Calculated properties

With r²SCAN, we obtain for a free-standing 4.96 nm thick (010) film of TiSi2 (Cmcm) (36 atomic layers, both faces Si-terminated and cut 1.99 Å above the next Ti layer) a density of states at the Fermi level of 0.297 states/(eV atom). Calculations on anti-site disordering in AlNi3 (Pm-3m) (long-range order parameter 0.74, where 1 is ordered and 0 random, begun with parallel moments) with LDA on PBEsol geometries (remark: any ferromagnetism of this host is weak, and may not be real) yield a density of states at the Fermi level of 1.1 states/(eV atom) and an energy above the perfect crystal of 0.055 eV/atom. With r²SCAN on PBEsol geometries, we obtain for randomly distributed S_Si substitutional defects in NiSi (Pnma) (12.0 per 100 lattice sites, or 24% of the Si sites) a density of states at the Fermi level of 0.39 states/(eV atom). With PBEsol + non-self-consistent spin-orbit coupling on rescaled r²SCAN geometries, we obtain for an isolated 1.86 nm thick (101) slab of Al3Ru2 (I4/mmm) (31 atomic layers, both faces Al-terminated and cut 0.58 Å above the next Al layer) a density of states at the Fermi level of 0.385 states/(eV atom). With RPBE on rescaled r²SCAN geometries, we obtain for an isolated 1.28 nm thick (001) slab of RhSi (Pnma) (16 atomic layers, both faces Si-terminated and cut 0.93 Å above the next Rh layer) a density of states at the Fermi level of 0.452 states/(eV atom). Calculations on randomly distributed Pd_Ru substitutional defects in AlRu (Pm-3m) (2.8 per 100 lattice sites, or 6% of the Ru sites) with r²SCAN on PBEsol geometries yield a density of states at the Fermi level of 0.73 states/(eV atom). Calculations on an isolated 1.08 nm thick (0001) slab of Os (P63/mmc) (5 atomic layers, with 7.7 O atoms/nm² adsorbed in an ordered layer on the top face) with PBEsol on rescaled r²SCAN geometries yield a density of states at the Fermi level (per atom of the conductor) of 0.758 states/(eV atom). With r²SCAN on PBEsol geometries, we obtain for randomly distributed Ir_W substitutional defects in W (Im-3m) (12.0 per 100 lattice sites) a density of states at the Fermi level of 0.61 states/(eV atom). Calculations on randomly distributed Si_Al substitutional defects in AlIr (Pm-3m) (6.1 per 100 lattice sites, or 12% of the Al sites) with r²SCAN on PBEsol geometries (remark: a cell changed shape, which a film might not allow) yield a density of states at the Fermi level of 0.28 states/(eV atom). Calculations on randomly distributed Ti_Al substitutional defects in AlRh (Pm-3m) (2.8 per 100 lattice sites, or 6% of the Al sites) with LDA on PBEsol geometries yield a density of states at the Fermi level of 0.30 states/(eV atom). With GGA-PBEsol, we obtain for randomly distributed Ar_Cu substitutional defects in Cu (Fm-3m) (2.9 per 100 lattice sites) (remark: the lattice partly rebuilt itself on relaxing; a cell changed shape, which a film might not allow) a density of states at the Fermi level of 0.30 states/(eV atom). Calculations on randomly distributed Cl_Si substitutional defects in RuSi (Pm-3m) (6.1 per 100 lattice sites, or 12% of the Si sites) with LDA on PBEsol geometries yield a density of states at the Fermi level of 0.32 states/(eV atom).